DFT results

Q: What does DFT (r2SCAN) give for interstitial B at the coincidence interface of Si-terminated CoSi2(111) with β-Si3N4(0001) (one solute atom per 0.49 nm², matched at 4:1 surface cells, rotated by 0°, Si3N4 strained by -1.2% and -1.2%) (remark: not checked against measurements; an idealized interface, with no sites tried inside the Si3N4; it's nearly two separate defects in one place; depends on the coverage, as the cell is narrow; the fracture surfaces are metastable; holds only for this coverage, as the guest rebuilds the face; includes a transfer of charge that parted faces wouldn't have)?
A: The free-surface segregation energy from its most stable form, which pushes one Co off its site into an interstice, in bulk CoSi2 (negative if bound) (solute on the Si3N4 fracture surface) is -2.32 eV.